Formula; Symmetry; Case; measured; Theory; Remark; Result
(112) tetragonal La₂Mn₂ThP₂O₄ surface; I4/mmm, no. 139; -; -; DFT-r2SCAN; -; E_surf 1.55 J/m2
orthorhombic NbCuSiSb; Cmcm, no. 63; -; -; DFT-r2SCAN; -; cell volume per atom 16.6 A^3/atom
orthorhombic nickel gallium fluoride (NiGaF₅); Immm, no. 71; -; -; r2SCAN+U; -; net spin moment 0.00 μB per atom
trigonal TlBa₂Hf₂TaO₉; P3̄m1, no. 164; -; -; DFT-r2SCAN; -; "mass density 9.07 g/cm3; decomposition energy ΔEd (compound minus competing phases) 0 meV per atom; crystal binding energy relative to isolated atoms 6.76 eV/atom"
MnCr2VTe6; P-31c; -; -; DFT-r2SCAN; -; cell volume per atom 26.0 A^3/atom
FeF4; Fdd2; -; -; r2SCAN+U; -; calculated direct gap Eg^dir 1.93 eV
monoclinic niobium vanadium oxide (Nb₂V₄O₉); Cc, no. 9; -; -; DFT-HSE06; the magnetic order is undecided; "largest local moment 2.06 Bohr magnetons; magnetization 0.00 T; E(lowest non-FM order) − E(FM) -219 meV per magnetic atom"
monoclinic Fe₃VSeS₃; Cc, no. 9; -; -; r2SCAN+D4; -; calculated direct gap Eg^dir 0.47 eV
monoclinic iron indium oxide (Fe₃InO₆); Pc, no. 7; -; -; DFT-HSE06; -; ΔEf -1.69 eV/atom
rhombohedral aluminum bismuth phosphide (Al₅BiP₄); R3̄m, no. 166; spin-restricted; -; r2SCAN+rVV10; -; calculated band gap 0.00 eV
monoclinic cobalt palladium telluride (CoPd₂Te₂); C2, no. 5; -; -; DFT-r2SCAN; -; "modulus of rigidity (G) 29 GPa; Young's modulus E 76 GPa"
monoclinic tungsten molybdenum oxide (WMo₂O₇); Pc, no. 7; -; -; r2SCAN+rVV10; the magnetic order is undecided; "largest local moment 0.28 Bohr magnetons; magnetization 0.01 T; abs((N_↑ − N_↓)/(N_↑ + N_↓)) at EF 15 %; E(lowest non-FM order) − E(FM) 1 meV per magnetic atom"
β-TaON; P21/c; (11-1) surface; -; DFT-r2SCAN; -; E_vac − E_VBM 6.54 eV
hexagonal Ti₂Mn₃Fe intermetallic; P6₃/mmc, no. 194; -; -; DFT-r2SCAN; -; "modulus of rigidity (G) 90 GPa; Young's modulus E 216 GPa"
VPd2Au; I4/mmm; -; -; DFT (LDA); -; "mass density 13.39 g/cm3; decomposition energy ΔEd (compound minus competing phases) 7 meV per atom; N(EF) 0.72 per eV per atom"
rhombohedral yttrium boride (Y₇B); R3̄m, no. 166; -; -; DFT-r2SCAN; the magnetic order is undecided; net spin moment 0.50 μB per atom
tetragonal aluminum niobium oxide (AlNb₂O₆); P4₂/mnm, no. 136; -; -; DFT-PBEsol; -; net spin moment 0.00 μB per atom
tetragonal Ni₄Pd₄CuCd intermetallic; P4/mmm, no. 123; -; -; DFT-r2SCAN; -; ΔEf -0.06 eV/atom
triclinic MgScSbO₅; P1̄, no. 2; -; -; DFT-r2SCAN; -; net spin moment 0.00 μB per atom
(103) tetragonal Sc₅Co₂Pd₄Sn₂Sb₃ surface; I4̄m2, no. 119; -; -; DFT-r2SCAN; -; E_surf 1.57 J/m2
beta-Ca₂SiO₄; -; -; density 3.27 g/cm³ (β, 298 K); DFT-r2SCAN; -; "mass density 3.33 g/cm3; decomposition energy ΔEd (compound minus competing phases) 14 meV per atom; crystal binding energy relative to isolated atoms 6.20 eV/atom"
orthorhombic tantalum molybdenum nitride (TaMo₂N₃); Pmn2₁, no. 31; spin-restricted; -; DFT-r2SCAN; -; "modulus of rigidity (G) 243 GPa; Young's modulus E 591 GPa"
Li2Ni2Mo3O12; C2/c; -; -; r2SCAN+U; -; "modulus of rigidity (G) 37 GPa; Young's modulus E 94 GPa"
tetragonal lead gold indium oxide (PbAuInO₅); P42₁2, no. 90; -; -; r2SCAN+rVV10; -; cell volume per atom 12.1 A^3/atom